{"compound": "Pd3RhTe2", "space_group": "Ibam, #72", "method": "DFT-r2SCAN", "computed band gap with spin-orbit coupling [eV]": 0.00}
{"compound": "Er5Rh4Ge10", "space_group": "P4/mbm, #127", "method": "DFT-r2SCAN", "volume [Å³ per atom]": 18.7}
{"compound": "Ba4Zn4Al", "space_group": "P42/n, #86", "method": "DFT-r2SCAN", "volume [Å³ per atom]": 33.4}
{"compound": "TaV2O6", "space_group": "Amm2, #38", "method": "r²SCAN+SOC", "spin magnetisation [T]": 0.36}
{"compound": "Tl3DyAc2Te6", "space_group": "C2/m, #12", "method": "r²SCAN+rVV10 shifted to the HSE06 gap", "refractive index at long wavelengths": 2.88, "electronic permittivity": 8.27, "refractive index at 589 nm": 3.29, "birefringence at long wavelengths": 0.014, "birefringence at 589 nm": 0.006, "onset of direct absorption at 1 per μm [eV]": 2.42}
{"compound": "CdPtRh2O6", "space_group": "Cmmm, #65", "method": "DFT-r2SCAN", "remark": "metallic, and in good metals electrons carry most of the heat", "bulk over shear modulus": 2.89, "longitudinal sound speed [km/s]": 5.93, "transverse sound speed [km/s]": 2.89, "mean sound speed [km/s]": 3.24, "Debye temperature [K]": 428, "minimum lattice thermal conductivity [W/(m K)]": 1.3}
{"compound": "SrPdGe2", "space_group": "R-3m, #166", "method": "DFT-r2SCAN", "absorption of a small sphere in water (400 to 700 nm) [μm²/μm³]": 19, "absorption of a small sphere in water (700 to 1350 nm) [μm²/μm³]": 7.3}
{"compound": "YPd3S4", "space_group": "Pm-3n", "method": "DFT-r2SCAN", "permittivity at 633 nm (ε1)": 12, "permittivity at 633 nm (ε2)": 14}
{"compound": "Sm2Pt3Ge5", "space_group": "Ibam, #72", "method": "DFT-r2SCAN", "reflectance (450 nm) [%]": 50, "reflectance (550 nm) [%]": 48, "reflectance (633 nm) [%]": 53, "reflectance (650 nm) [%]": 54}
{"compound": "AuBi2As", "space_group": "R-3m", "method": "r²SCAN+rVV10", "mean Bader charge (Au) [e]": -0.66, "mean Bader charge (Bi) [e]": 0.60, "mean Bader charge (As) [e]": -0.54}
{"compound": "BaReH9", "space_group": "Cmcm", "method": "DFT-r2SCAN", "mean Bader basin volume (Ba) [Å³]": 26.2, "mean Bader basin volume (Re) [Å³]": 13.4, "mean Bader basin volume (H) [Å³]": 8.2}
{"compound": "Sc2Si", "space_group": "P-62m", "method": "DFT-r2SCAN", "mean Bader charge (Sc) [e]": 1.31, "mean Bader charge (Si) [e]": -2.61}
{"compound": "SrY4S6", "space_group": "Cmcm, #63", "method": "DFT-r2SCAN", "formation energy [eV per atom]": -2.38}
{"compound": "GaPuF6", "space_group": "R-3m, #166", "method": "DFT-r2SCAN", "nearest neighbours (Ga–F) [Å]": 1.89, "nearest neighbours (Pu–F) [Å]": 2.29}
{"compound": "PdAg5", "space_group": "Immm, #71", "method": "DFT-r2SCAN", "colour CIELAB (L*)": 84, "colour CIELAB (a*)": 1, "colour CIELAB (b*)": 6, "colour CIELAB (C*)": 7}
{"compound": "RbSrMnI5", "space_group": "C2/c, #15", "method": "r²SCAN+U+rVV10", "sizes of spin moments (with spin-orbit coupling, Mn) [μB]": 4.53}
{"compound": "TlInICl", "space_group": "R3m, #160", "method": "DFT-HSE06", "computed band gap [eV]": 2.03}
{"compound": "Sc2NiSe", "space_group": "Cmcm, #63", "method": "DFT-r2SCAN", "states at the Fermi level [per eV per atom]": 0.74}
{"compound": "Cs3Np3ZrSe8", "space_group": "R-3m, #166", "method": "r²SCAN+rVV10 shifted to the HSE06 gap", "computed onset above band gap [eV]": 0.26, "onset of direct absorption at 10 per μm [eV]": 1.80, "direct absorption at 589 nm [per μm]": 14, "efficiency of an ideal solar cell 0.5 μm thick by direct absorption [%]": 25.1}
{"compound": "Ti2TlC MAX phase", "method": "DFT-r2SCAN", "bulk modulus [GPa]": 135}
{"compound": "Zr4CuC2S", "space_group": "P-6m2, #187", "method": "DFT-r2SCAN", "density [g/cm³]": 6.36}
{"compound": "C4H12O6P2", "space_group": "P-1, #2", "method": "r²SCAN+rVV10", "energy above hull [meV/atom]": 18, "cohesive energy [eV/atom]": 4.38, "density [g/cm³]": 1.69}
{"compound": "BaNi2Si2", "space_group": "I4/mmm, #139", "method": "DFT-r2SCAN", "plasma frequency [eV]": 4.84, "rms Fermi velocity [×10⁵ m/s]": 6.10, "resistivity times mean free path [×10⁻¹⁶ Ω m²]": 13.3, "lowest plasma frequency [eV]": 3.45, "highest plasma frequency [eV]": 5.40, "resistivity times mean free path along best axis [×10⁻¹⁶ Ω m²]": 10.6}
{"compound": "La2Fe5Si4", "space_group": "Fmmm", "method": "DFT-r2SCAN", "shear modulus [GPa]": 56.4, "Young's modulus [GPa]": 143, "Poisson ratio": 0.27, "density [g/cm³]": 6.04, "hydrostatic bulk modulus [GPa]": 101, "universal anisotropy index": 0.69}